At the PBEsol level, rhombohedral ordered Na0.5Li0.5Ta0.5Nb0.5O3 (R3) shows a NaLiTa2O6–NaLiNb2O6 mixing energy (R3 endmembers as reference) of 1.698 meV per atom.